Computed values

With GGA-PBE, we obtain for orthorhombic LiIrB(100) [Fddd, #70] a surface energy σ of 1.73 J m-2.
With r²SCAN, we obtain for monoclinic Ba$_2$PtAg(10-2) [P2$_1$/m, #11] a surface energy σ of 0.43 J m-2.
With r2SCAN+rVV10, we obtain for the (11-26) facet of rhombohedral RhF$_3$ (rhodium(III) fluoride) [R-3c, #167] (remark: may be polar) a surface energy σ of 1.62 J m-2.
Calculations on tetragonal SrRhGa(001) [P4/nmm, #129] with r2SCAN+rVV10 yield a surface energy σ of 0.38 J m-2.
Calculations on the (10-11) surface of PbMo6S8 [R-3] with r²SCAN yield a surface energy σ of 0.45 J m-2.
With r²SCAN, we obtain for the (11-20) facet of rhombohedral YAlO$_3$ (yttrium monoaluminate) [R-3c, #167] a surface energy σ of 1.52 J m-2.
With r2SCAN+rVV10, we obtain for the (01-11) surface of Pa2N2Te [P-3m1] a surface energy σ of 1.04 J m-2.
Calculations on B2 YIn(111) [Pm-3m, #221] with GGA-PBE yield a surface energy σ of 0.98 J m-2.